Calculated properties

Al₃RuLa₃Si₂ [P6̄2m] by r²SCAN -> DOS at E_F 0.50 per eV per atom
Cu₂YSb₂O₄Se₂ [I4/mmm] by r2SCAN+rVV10 -> DOS at E_F 0.18 per eV per atom
AuAs [P4₂/mmc] by r²SCAN -> DOS at E_F 0.17 per eV per atom
AlGa₂Mg₈ [Immm] by r²SCAN -> DOS at E_F 0.36 per eV per atom
SrCa2Sn9 [P4/mmm] by r²SCAN -> DOS at E_F 0.27 per eV per atom
Au₂CuPd₂ [C2/m] by r²SCAN -> DOS at E_F 0.32 per eV per atom
La6In2Ga [P-62m] by r²SCAN -> DOS at E_F 0.79 per eV per atom
CuPtRh₂ [I4̄m2] by r²SCAN -> DOS at E_F 0.75 per eV per atom
RhSr₂Si₃ [Fmmm] by r²SCAN -> DOS at E_F 0.50 per eV per atom
Zn₃PtMg₄ [P4/mmm] by r²SCAN -> DOS at E_F 0.31 per eV per atom
Rh₅V₂Si [Pbam] by r²SCAN -> DOS at E_F 0.76 per eV per atom
CaLa2Cu [P4/mmm] by r²SCAN -> DOS at E_F 0.89 per eV per atom
Zr8Pt3Ag [P4/mmm] by r²SCAN -> DOS at E_F 0.48 per eV per atom
Ru₂Ti₃Zr [P4/mmm] by r²SCAN -> DOS at E_F 0.63 per eV per atom
ZnCu₄Sr₂Si₃ [P4̄m2] by r²SCAN -> DOS at E_F 0.43 per eV per atom
AuPb2 [I4/mcm] by r²SCAN -> DOS at E_F 0.34 per eV per atom
ScPd4Ag [C2/m] by r²SCAN -> DOS at E_F 0.37 per eV per atom
AgPt₉Nb₂ [P4/mmm] by r²SCAN -> DOS at E_F 0.43 per eV per atom
RhYGe [P6̄2m] by r²SCAN -> DOS at E_F 0.30 per eV per atom
AuCu II by r²SCAN -> DOS at E_F 0.26 per eV per atom
Sc2HfRh3 [Cmmm] by r²SCAN -> DOS at E_F 0.70 per eV per atom
filled skutterudite Fe₄SrAs₁₂ by r²SCAN -> DOS at E_F 0.096 per eV per atom
Ca3Al2Ge3 [Pnma] by r²SCAN -> DOS at E_F 0.034 per eV per atom
ZnScYLa [P4mm] by r²SCAN -> DOS at E_F 0.68 per eV per atom